First-principles data

trigonal FrK2H3(11-20) slab [No. 164], t_film = 4.1 Å by GGA-PBEsol => E_vac − E_VBM 3.38 eV
tetragonal CaPtAuAl2(100) slab [No. 129], t_film = 8.6 Å by PET-OMAD-S (machine-learned potential) => surface energy γ 1.06 J/m²
Na2ThP2 [P-3m1] by HSE => calculated largest energy gap near the Fermi level 2.025 eV, calculated energy gap between occupied and unoccupied states 2.025 eV
tetragonal ScFeGe(100) slab [No. 139], t_film = 7.8 Å by vdW-DF (remark: doubtful: it includes the strain energy of another functional's geometry) => surface energy γ 1.82 J/m²